Formula; Case; Functional; Remark; Stable charge state q for E_F anywhere in the Si0.25Ge0.75 band gap [e]
vacant O site near the interface between SiO2 and relaxed Si0.25Ge0.75(001); site in the amorphous SiO2 film, 5.6 Å off interface 2, CN = 2 (Si); TASK; "one site in one model; shallow levels aren't counted"; 0.00